PBEsol ΔSCF on r2SCAN+rVV10 geometries gives an N atom (in C8H25N4Sn; bonded to 2 C and Sn, and to Hf of the surface) of reacted Sn(NMe2)4 (turned into C8H25N4Sn (with H from the slab, on Hf and O)) on hydroxylated monoclinic HfO2(001), with 7.6 bridging OH per nm² (coverage 0.95 per nm²) (remark: not checked against measurements; other products may be lower) a N 1s binding energy shift with respect to N bound to 2 C and one Sn in gas-phase TDMASn of -0.13 eV.
r2SCAN ΔSCF gives an interstitial gold atom (Auᵢ) in GaN (charge +1, atom: N with 3 Ga at 1.90 to 2.04 Å and 1 Au at 1.97 Å, 2.0 Å from the defect) (remark: such values missed their lab check) a N 1s BE shift vs. pristine crystal of 0.04 eV, a N 1s BE shift due to initial-state effects, relative to the perfect lattice of 0.19 eV and a screening contribution to the N 1s binding-energy shift with respect to the pristine crystal of -0.15 eV.
PBEsol ΔSCF on r2SCAN+rVV10 geometries gives an N atom (in H3N2; bonded to 2 H and N, and to In of the surface) of the adsorbed product of the step OH* + N2H4 → NHNH2* + H2O on (111) facet of In₂O₃ in the bixbyite structure, hydroxylated to 3.4 bridging OH per nm² (at a coverage of 0.56/nm²) (remark: not checked against measurements; the product may have lower forms) a N 1s CLS vs. the N site with 2 H and one N as bonded neighbors in gas-phase N₂H₄ of -0.81 eV.
r2SCAN ΔSCF on r2SCAN+rVV10 geometries gives an N atom (in C7H13N2Ti; bonded to 2 C and Ti; accepting an H bond from N) of the adsorbed product of the step N-Ti(C5H5)(NMe2)2* + NH3 → N-Ti(C5H5)(NH2)(NMe2)* + HNMe2 (earlier: TiCp(NMe2)3 binds at N-H and loses NMe2 as HNMe2) on TiN(111) slab capped by a complete layer of NH in place of the next N plane (at a coverage of 1.08/nm²) (remark: not checked against measurements; an idealized termination; the product may have lower forms; the hole is probably overscreened in this small cell) a core-level N 1s binding-energy shift (relative to N bonded to 2 C and Ti in gaseous TiCp(NMe2)3, after adding the adsorbate-free surface's work function) of -1.89 eV and a final-state (screening) part of the N 1s shift (relative to N bonded to 2 C and Ti in gaseous TiCp(NMe2)3, after adding the adsorbate-free surface's work function) of -1.56 eV.
r2SCAN ΔSCF on r2SCAN+rVV10 geometries predicts that an N atom (in C8H25N4Zr; bonded to 2 C and Zr; accepting an H bond from O; one of 3 alike) of reacted Zr(NMe2)4 (turned into C8H25N4Zr (with H from the slab, on O)) on β-Si₃N₄(0001) surface with 6.0 OH and 6.0 NH groups per nm² (at a coverage of 0.67/nm²) (remark: not checked against measurements; the surface is metastable, as it has a lower form; other products may be lower) has a N 1s CLS (reference: N coordinated to 2 C and 1 Zr in a free Zr(NMe2)4 molecule) of 0.51 eV, an initial-state component of the N 1s chemical shift with respect to nitrogen bonded to 2 C and one Zr in gaseous tetrakis(dimethylamino)zirconium of 1.30 eV and a ΔE_FS, final-state part of the N 1s CLS referenced to N bound to 2 C and Zr in gaseous Zr(N(CH3)2)4 of -0.79 eV.
r2SCAN ΔSCF predicts that the complex formed by oxygen-site nitrogen and hafnium-site lanthanum (NO–LaHf) in ordered Hf₀.₅Zr₀.₅O₂ in No. 7 (polar orthorhombic phase, Hf and Zr in alternate (001) planes, charge +2, on the O site with 2 Hf at 2.12 to 2.24 Å and 2 Zr at 2.15 to 2.26 Å, atom: N with 2 O at 1.44 to 1.45 Å, 1 Hf at 2.13 Å, 1 Zr at 2.24 Å and 1 La at 2.77 Å, part of the defect) (remark: such values missed their lab check) has a N 1s core-level shift with respect to N_O in the -1 charge state of 6.19 eV, an initial-state N 1s binding-energy shift with respect to the N_O defect with charge -1 of 5.53 eV and a final-state screening term in ΔE_B(N 1s) relative to N_O(q = -1) of 0.66 eV.
PBEsol ΔSCF on HSE06 geometries predicts that an N atom (bonded to 3 Si at 1.71 to 1.73 Å; 3.4 Å from the defect's centre; 1.9 Å into the amorphous Si4O5N2 from the interface) at an N dangling bond (backed by two Si) with added F (charge 0; 5.0 Å into the amorphous Si4O5N2 from the interface) in a stack of Si4O5N2 on Si(001) (remark: atoms' shifts narrowly missed their lab check; one small model of the interface) has a N 1s BE shift (reference: mean peak position inside the amorphous Si₄O₅N₂, defect absent) of 0.05 eV, a N 1s initial-state shift with respect to the average binding energy in the interior of the amorphous Si₄O₅N₂ without the defect of 0.21 eV and a N 1s binding energy shift arising from final-state effects, relative to the average line inside the amorphous Si₄O₅N₂ in the absence of the defect of -0.16 eV.
r2SCAN ΔSCF on r2SCAN+rVV10 geometries gives an N atom (bonded to 2 C and Ta) of intact adsorbed Ta(NtBu)(NEt2)3 on bare (010) surface of NiSi (space group Pnma, b < a and b < c) (at a coverage of 0.44/nm²) (remark: not checked against measurements; the thin slab distorts; the surface is metastable, as it has a lower form) a core-level N 1s binding-energy shift (relative to N bonded to 2 C and Ta in gaseous Ta(NtBu)(NEt2)3, after adding the adsorbate-free surface's work function) of 0.49 eV, an initial-state part of the N 1s shift (relative to N bonded to 2 C and Ta in gaseous Ta(NtBu)(NEt2)3, after adding the adsorbate-free surface's work function) of 1.99 eV and a final-state (screening) part of the N 1s shift (relative to N bonded to 2 C and Ta in gaseous Ta(NtBu)(NEt2)3, after adding the adsorbate-free surface's work function) of -1.50 eV.